Q: What does optB88-vdW//rev-vdW-DF2 give for Ru(chd)(CO)3 adsorbed on Al/Ru-terminated RuAl(110) (chd: 1,3-cyclohexadiene) (remark: the same calculation in rev-vdW-DF2 missed its lab check)?
A: The adsorption energy, with more negative values meaning stronger binding is -3.54 eV and the ΔE$_{form}$ (ref. Ru(s), CH$_{4}$(g), H$_{2}$O(g), H$_{2}$(g)) is 8.15 eV.

Task: estimate the DFT (r2SCAN) result for Al$_{3}$Pd$_{2}$ (space group No. 164) (D513 structure, in tension along [2-1-10], other stresses relaxed).
Answer: minimum eigenvalue of the acoustic tensor at 10% tensile strain 28.0 GPa and minimum eigenvalue of the acoustic tensor at 12.5% tensile strain 23.2 GPa

Task: estimate the r2SCAN+rVV10//rev-vdW-DF2 result for the decomposition of adsorbed SiH$_{2}$F to adsorbed SiH$_{2}$ and adsorbed F on silicon-terminated HfSi(210) (indexed with b < c < a) (remark: not checked against measurements).
Answer: reaction energy E$_{rxn}$, non-interacting separate adsorbates -0.33 eV

Task: estimate the PBEsol on HSE06 geometries result for an Al-for-Mg substitution adjacent to H at an interstitial site ($\mathrm{Al_{Mg}}$–$\mathrm{H_{i}}$) in magnesium monoxide (charge +1, spin 1/2, about Cs symmetry, nucleus: Mg with 1 H at 1.91 Å and 6 O at 2.08 to 2.18 Å, 1.91 Å from the atom with the most spin) (remark: this charge is never the stable one; the isotropic part lacks core polarization).
Answer: isotropic part of the ²⁵Mg hyperfine tensor 1.89 MHz and axial component b of the ²⁵Mg hyperfine tensor (A$_{∥}$ = A$_{iso}$ + 2b) -0.46 MHz

Q: What does RPBE//rev-vdW-DF2 give for adsorbed Si$_{2}$H$_{6}$ → adsorbed SiH$_{3}$SiH$_{2}$ + adsorbed H on Ni/Si-terminated NiSi(111) bearing 1.3 iPr-amd ligands per nm² (1.54 nm² cell, iPr-amd: N,N'-diisopropylacetamidinate) (remark: the layer rearranges into a higher form than its reference, and a lower one may exist; the barrier may be far too high, as the top wasn't joined to the reactant; no saddle, as the path falls straight to the products)?
A: The E$_{max}$(proposed path) − E(separately adsorbed products) is 1.42 eV.

Task: estimate the TASK on r2SCAN geometries result for substitutionally C-doped InAlP$_{2}$ (P-4m2, 3.12% of P sites, 6.8×10²⁰ cm⁻³) (ordered alloy, periodic array of neutral dopants, at the undoped r2SCAN lattice, no spin-orbit coupling) (remark: not checked against measurements).
Answer: valence-band shift ΔE$_{v}$ relative to the undoped crystal, aligned at the host cores 0.064 eV, fraction of spectral weight preserved at the valence band edge 99 %, C-projected weight of the valence-band edge 2.8 %, shift of the conduction band minimum on doping, referenced to the host atomic cores 0.051 eV, CBM spectral weight 99 % and C contribution to the conduction band minimum 1.1 %

Q: What does r2SCAN+rVV10 with PBEsol's Born charges and ε∞ give for a perovskite CaTiO$_{3}$ supercell of 8 formula units with 1 Ti replaced by Ga and another 1 by Ta (lowest arrangement found, stress-free, space group P1, pseudocubic axes a ≤ b ≤ c, single domain at 0 K and fixed strain) (remark: this method missed its lab check; the cell is polar, so this may be a frozen ferroelectric's response; r2SCAN+rVV10 overestimates undoped CaTiO3's permittivity)?
A: The differential permittivity along b averaged over fields from −1 to +1 MV/cm is 149, the induced polarization along b at 1 MV/cm (stiffer sense) is 11.61 μC/cm², the energy-storage density W at E = 1 MV/cm (E ∥ b, stiffer polarity) is 4.40 J/cm³, the P$_{ind}$ along b at 1 MV/cm (softer field polarity) is 14.54 μC/cm² and the volumetric capacitive energy density at 1 MV cm⁻¹ along b, for the field sign giving the larger induced polarization is 4.81 J/cm³.

Task: estimate the DFT (r2SCAN) result for Ir on Al's site in wurtzite AlN (space group P63mc) (net spin 1 μB at charge -3 and 0 μB at charge -4) (remark: an unsure charge correction; one charge would lose its carrier to a band; such energies were too low in their lab check).
Answer: vertical photoionization energy for electron emission from charge state -4 0.76 eV and vertical photoluminescence energy for hole capture at charge -4 4.15 eV

Q: What does HISS give for a Mg-for-Si substitution adjacent to an O vacancy ($\mathrm{Mg_{Si}}$–$\mathrm{V_{O}}$) in low quartz (silicon(IV) oxide) (net spin 1 μB at charge -1 and 0 μB at charge -2, in a metastable form at charge -2)?
A: The mass-weighted atomic displacement between the relaxed -1 and -2 charge states is 3.06 amu^½ Å and the largest atomic displacement between the -1 and -2 charge states is 0.36 Å.

Task: estimate the PBEsol + Kubo-Greenwood result for tin atoms randomly occupying aluminum lattice sites in aluminium (space group No. 225) (25.0 per 100 lattice sites, atoms at rest, averaged over directions) (remark: the lattice partly rebuilt itself on relaxing; a cell changed shape, which a film might not allow).
Answer: residual resistivity ρ$_{0}$ 17.8 uOhm cm and residual electrical resistivity normalized by defect concentration 0.71 μΩ cm per % of sites

Task: estimate the RPBE//r2SCAN+rVV10 result for the reaction Cu* + Cl* + PMe3(g) → Cu vacancy + CuCl(PMe3)(g) at a top Cu atom (originally bonded to 3 Cl) on CuCl(110) facet (1.60 nm² cell) (remark: not checked against measurements; the whole slab distorted, so it may not be the real surface).
Answer: overall reaction energy, normalised to the number of atoms removed -0.56 eV

Q: What does LAK ΔSCF on r2SCAN geometries give for an O atom (bonded to 4 Al at 1.84 to 2.18 Å; 2.9 Å from the defect's centre; 5.0 Å into the amorphous Al2O3 from the electrode's outer plane) at an O vacancy (2.1 Å into the amorphous Al2O3 from the electrode's outer plane) in a stack of TiN(001)/amorphous Al$_{2}$O$_{3}$/TiN(001) with an excess of 5.2 O atoms nm⁻² (remark: atoms' shifts narrowly missed their lab check; one small model of the interface; the stack has a lower, rebuilt form)?
A: The O 1s chemical shift relative to the same atom in the absence of the defect is 1.12 eV.